Computed values

Ni [Fm-3m], solute Au on the (111) surface, unreconstructed, with the A step (close-packed, with a square microfacet), on the vicinal (557) surface with terraces 12.0 Å wide, one Au per 7.3 Å of step, with Au in place of a step-edge Ni atom / RPBE on rescaled PBEsol geometries / magnetic moment on the Au atom: 0.0 Bohr magnetons